B1 N2 Sc1 (space group Cm) / r2SCAN meta-GGA / theoretical band gap: 0.00 eV
O4 Ti1 Zr1 (space group R-3m), at p = 1.5 GPa / GGA-PBEsol / lattice constant a: 3.507 Å / lattice constant c: 16.76 Å / density: 5.667 g/cm³ / mean distance to the nearest neighbour: 2.083 Å / shortest distance from Zr to its first shell of neighbours: 2.162 Å / longest distance from Zr to its first shell of neighbours: 2.181 Å; vs expt.: O4 Ti1 Zr1 (orthorhombic, Pbcn) at ambient pressure: density 5.06 g/cm³
B2 Fe1 Ni1 (space group Pmc2_1), under uniaxial strain of +1.6% in the [010] direction / DFT-LDA (remark: doubtful) / density of states within about 0.2 eV of the Fermi level: 0.237 states/eV per atom
Ge2 Nb1 O6 Zr1 (space group P4/mmm) / r2SCAN meta-GGA / volume: 13.3 Å³/atom